Formula, Symmetry, Functional, Remark, m_e* [m_0]
Na4CaSb2, R-3m, MS-PBEl, -, 0.12
Ca2AsH, P-3m1, r2SCAN, -, 0.71
BaCa3S4, P4/mmm, PBEsol, -, 0.42
In2Ga2Se2STe, Cm, r²SCAN+D3(BJ), -, 0.16
Na3LiTe2, P-4m2, r2SCAN, -, 0.25
RbNaLi2Se2, P4mm, PBEsol, -, 0.26
CuAlSiSe4, I-4, r2SCAN, doubtful, 1.08
Mg2CdZnSe4, P3m1, PBEsol+D3(BJ), -, 0.13